Calculated properties

crystal  space group  system  theory  result  expt.
cubic Al  #225  (001) face, 10.0 Å slab  r2SCAN+D3(BJ)  surface energy per unit area 1.36 J/m^2  Al (Fm-3m): mean surface energy 0.98 J/m² (solid-vapor surface)
tetragonal HfO2  #137  (100) face, 9.0 Å slab  r2SCAN+rVV10  ionisation energy 5.30 eV  -
CdCl2-type NiCl2  #166  Cl-site Se (Se_Cl), biaxial ε∥ = -2% on (0001), 7.14% Se  rev-vdW-DF2  a-axis length 3.380 Å; c 17.15 Å; doped-site bond distance d_avg, averaged over the 3 nearest neighbours 2.378 Å; relative change in volume per atom -0.289 %  -
monoclinic SiGe  #10  Ge-site C (C_Ge) (next to 1 Ge and 3 Si), 1-in-12 replacement  PET-OMat-S (machine-learned potential)  substitution energy 1.80 eV  -